First-principles data

HfI4 adsorbed on Si(100)-(2×1), with one Cl on each dimer atom (coverage 0.85 per nm², reacted: split into HfClI3 (with Cl from the surface, unbound) and I (on Si), 1 Hf-I bond opened) was studied in ωB97M-V//r²SCAN+rVV10 (remark: not checked against measurements; other products may be lower), where its adsorption energy with surface reaction, referenced to the gas-phase molecule (exothermic negative) equals -0.73 eV.
Within RPBE-D3//r²SCAN+rVV10, benzaldehyde adsorbed on Si0.5Ge0.5(100)-(2×1), with one H on each dimer atom (coverage 0.82 per nm², reacted: C7H7O (with H from the surface, on Si)) (remark: not checked against measurements; one random arrangement of the alloy; other products may be lower) is found to have an adsorption energy with surface reaction, referenced to the gas-phase molecule (exothermic negative) of -1.43 eV.
Within ωB97M-V//r²SCAN+rVV10, hexafluorobutadiene adsorbed on hydroxylated wurtzite ZnO(10-10), with 3.0 terminal OH, 3.0 bridging OH and 3.0 H2O per nm² (coverage 0.75 per nm², reacted: C4HOF6 (with OH from the surface, on Zn)) (remark: not checked against measurements; other products may be lower) is found to have an adsorption energy with surface reaction, referenced to the gas-phase molecule (exothermic negative) of -1.29 eV.
Within RPBE-D3//r²SCAN+rVV10, tBuNH2 adsorbed on amorphous SiO2 with 4.1 OH per nm² (coverage 0.69 per nm², reacted: C4H12N (with H from the surface, unbound)) (remark: the same calculation in r2SCAN+rVV10 missed its lab check; one small patch, and a learned potential made the glass; the surface is metastable, as it has a lower form; other products may be lower) is found to have an adsorption energy with surface reaction, referenced to the gas-phase molecule (exothermic negative) of -1.29 eV.
SiMe3Cl adsorbed on bare monoclinic HfO2(001) (coverage 0.95 per nm², reacted: split into SiC3H9 (on O) and Cl (on Hf), 1 Si-Cl bond opened) was studied in rev-vdW-DF2//r²SCAN+rVV10 (remark: not checked against measurements; the surface is metastable, as it has a lower form; other products may be lower), where its adsorption energy with surface reaction, referenced to the gas-phase molecule (exothermic negative) equals -2.61 eV.
Within rev-vdW-DF2//r²SCAN+rVV10, tBuNH2 adsorbed on hydroxylated anatase TiO2(001), with 4.7 terminal OH per nm² (coverage 0.78 per nm², reacted: C4H12N (with H from the surface, unbound)) (remark: not checked against measurements; the real surface's reconstruction is left out; other products may be lower) is found to have an adsorption energy with surface reaction, referenced to the gas-phase molecule (exothermic negative) of -1.36 eV.
AlMe3 adsorbed on fluorinated α-Al2O3(0001), with 5.1 terminal F and 5.1 bridging F per nm² (coverage 0.73 per nm², reacted: split into AlC2H6 (on F) and CH3 (on Al), 1 Al-C bond opened) was studied in ωB97M-V//r²SCAN+rVV10 (remark: not checked against measurements; counts from the monomer, though the vapour can be largely dimers; other products may be lower), where its adsorption energy with surface reaction, referenced to the gas-phase molecule (exothermic negative) equals -2.39 eV.
Within vdW-DF2, AlMe3 adsorbed on bare Ru(0001) (coverage 0.99 per nm², reacted: split into AlCH3 (on Ru) and 2 × CH3 (on Ru), 2 Al-C bonds opened) (remark: the same calculation in r2SCAN+rVV10 missed its lab check; counts from the monomer, though the vapour can be largely dimers; other products may be lower) is found to have an adsorption energy with surface reaction, referenced to the gas-phase molecule (exothermic negative) of -1.14 eV.
MeSH adsorbed on bare θ-TaN(0001), ending in Ta (coverage 1.12 per nm², reacted: split into CH3S (on Ta) and H (on Ta), 1 S-H bond opened) was studied in vdW-DF2 (remark: the same calculation in r2SCAN+rVV10 missed its lab check; the surface is metastable, as it has a lower form; other products may be lower), where its adsorption energy with surface reaction, referenced to the gas-phase molecule (exothermic negative) equals -3.57 eV.
SiCl4/TiO2-terminated tetragonal SrTiO3(001) (clean) (coverage 0.83 per nm², reacted: split into SiCl2 (on O and Ti) and 2 × Cl (on Ti), 2 Si-Cl bonds opened) was studied in HSE06-D3//r²SCAN+rVV10 (remark: not checked against measurements; the real surface's reconstruction is left out; other products may be lower), where its adsorption energy with surface reaction, referenced to the gas-phase molecule (exothermic negative) equals -3.80 eV.
W(CO)6 adsorbate on NH2/NH-terminated β-Si3N4(0001) (6.0 NH2 nm⁻², 6.0 NH nm⁻²) (coverage 0.67 per nm², reacted: WC6H2NO6 (with NH2 from the surface, on Si)) was studied in ωB97M-V//r²SCAN+rVV10 (remark: not checked against measurements; other products may be lower), where its adsorption energy with surface reaction, referenced to the gas-phase molecule (exothermic negative) equals -0.32 eV.
MoCl5 on the bare molybdenum (110) surface (coverage 0.89 per nm², reacted: split into MoCl (on Mo) and 4 × Cl (on Mo), 4 Mo-Cl bonds opened) was studied in r²SCAN+rVV10 (remark: this method missed its lab check; other products may be lower), where its adsorption energy with surface reaction, referenced to the gas-phase molecule (exothermic negative) equals -8.87 eV.